Calculated properties

RPBE//rev-vdW-DF2 run on NO adlayer on the Si-terminated IrSi(011) surface (axes b < a < c), 1.57 nm² cell (remark: not checked against measurements; lies above a mixture of thinner and denser layers in rev-vdW-DF2) finished: coverage-averaged adsorption energy at 5.1/nm², per adsorbate, negative when stable = -0.89 eV
transition-state theory on r²SCAN+rVV10 (no better than guessing on published processes) run on bare Mo(110) versus AlN(0001), with NH2 on three in four of the top Al atoms and NH3 on the rest, initial uptake of MoO2Cl2 after the inhibitor aniline (100 Pa; a layer with a one-molecule gap in each cell wherever it stays), precursor at 10 Pa (remark: this method missed its lab check on sticking probabilities; first steps on ideal surfaces, not a film's selectivity; the limits are for a further step that takes 1 s or no time; this approach missed its lab check on selectivity; uptake on AlN is rough; uptake on Mo(110) may be too high) finished: lower bound on the uptake rate on Mo(110) relative to that on AlN at 250 °C, as log10 = 2.1, lower bound on the uptake rate on Mo(110) relative to that on AlN at 400 °C, as log10 = 2.9, lower bound on the uptake rate on Mo(110) relative to that on AlN at 550 °C, as log10 = 3.4, upper estimate of log10 of the uptake rate on Mo(110) relative to AlN at 250 °C = 5.4, upper estimate of log10 of the uptake rate on Mo(110) relative to AlN at 400 °C = 5.5, upper estimate of log10 of the uptake rate on Mo(110) relative to AlN at 550 °C = 5.5
r²SCAN run on amorphous gallium-zinc oxide (1:1 Ga:Zn), Zn atom (bonded to 5 O; 2.91 Å from the defect) at an O vacancy holding one H (charge +1; as H on metal; the missing O was bonded to 2 Ga and 2 Zn; nearest metals Zn at 1.6 Å, Zn at 1.9 Å, Ga at 3.1 Å, Zn at 3.1 Å and Ga at 3.2 Å) (remark: not checked against measurements; a learned potential made the glass; includes a lasting rearrangement of the glass; without the cell's charged background, about 0.2 eV higher per unit of positive charge; with the core hole its sign may differ) finished: initial-state Zn 1s binding energy relative to the average for zinc in the defect-free film = 0.17 eV, initial-state ΔBE(Zn 1s) vs. the same atom without the defect = 0.22 eV
r²SCAN-D4//PBE0-D3(BJ) run on the gas-phase reaction TeHMe → TeH + Me (remark: spin-orbit coupling is treated only roughly) finished: ΔH_diss(298 K) of the bond = 201.9 kJ/mol
GGA-PBEsol run on Mo_5 cluster on monolayer WS2, unreacted with the surface (remark: the same calculation in r2SCAN+rVV10 missed its lab check; rests on an intact structure that is metastable against reacting with the surface) finished: energy of the heaped or upright form less the flat-lying form = -2.11 eV
r²SCAN+rVV10 run on Si(001)-2×1 with all other surface sites capped by H, band of the antisymmetric deformation of GeH3 bonded to Ge (4 modes per cell) at the reacting site after the step Ge2H6(g) → GeH3* + GeH3* (at the two atoms of one dimer (bare Ge and bare Ge)), 2.4 nm² cell (remark: the product may have lower forms) finished: harmonic vibrational frequency of the band's lowest mode = 873 cm^-1, ν̃_harm of the band's highest-wavenumber component = 877 cm^-1
r²SCAN-D4/SMD//B3LYP-D4 with 12 explicit outer waters run on the aqueous equilibrium [Ge(C2O4)(OH)2(H2O)2] + C2H2O4 ⇌ [Ge(C2O4)2(H2O)2] + 2 H2O, ligand, in any protonation state: oxalate (remark: not checked against measurements, and ωB97M-V/SMD's mean absolute error on binding constants is 1.8 log units) finished: log K at 25 °C = 5.8
RPBE run on interfacial Zn at coincident Cu(111)/Ru(0001), one solute atom per 0.72 nm², matched at 13:12 surface cells, rotated by 16.1°, Ru strained by -2.7% and -2.7% (remark: not checked against measurements; an idealized interface, with no sites tried inside the Ru) finished: lowest segregation energy, referenced to a substitutional site in bulk Cu (negative values favour segregation) = -0.15 eV
HSE06 ΔSCF on r²SCAN+rVV10 geometries run on bare (111) slab of bixbyite-phase In2O3, Si atom (in C3H9Si; bonded to 3 C, and to O of the surface) of reacted SiMe3Cl (split into C3H9Si (on O) and Cl (on In)), coverage 0.56 per nm² (remark: its lab check passed, but had no case like this; other products may be lower) finished: silicon 2p3/2 ionisation energy referred to the adsorbate-free surface's vacuum level after calibration against a single measured line = 105.50 eV
r²SCAN+rVV10//rev-vdW-DF2 run on Ru(C2H4)Cp(CO)2 adsorbed on Ru(0001) (remark: the same calculation in rev-vdW-DF2 missed its lab check) finished: formation energy (reference phases: Ru(s), CH4(g), H2O(g), H2(g)) = 8.29 eV
r²SCAN run on Mo (No. 229), self-supporting film (orientation (100), thickness 0.63 nm), 4 atomic layers, with 10.1 H atoms/nm² adsorbed in an ordered layer on the top face, 300 K, current along [011] (remark: not checked against measurements) finished: Sharvin conductance per unit width = 8.39 G₀/nm, G_ballistic/A = 1.03 ×10¹⁵ S/m², conductance per unit cross section relative to bulk in the ballistic limit = 0.895, relative conductivity σ/σ_bulk (constant-τ approximation, same τ for both) = 0.485
r²SCAN+rVV10 run on otherwise H-covered GaN(0001), reaction NH2* + H* → NH3(g) (recombinative desorption) at two neighbouring top atoms (In-NH2 and Ga-H), H on three top atoms in four, 1.05 nm² cell (remark: the surface rearranged as it relaxed) finished: Bader net atomic charge on the reacting Ga atom, transition state = 1.08 e, Bader net atomic charge on the reacting In atom, transition state = 1.50 e, Bader net atomic charge on the reacting H atom, transition state = 0.03 e, Bader net atomic charge on the reacting N atom, transition state = -1.22 e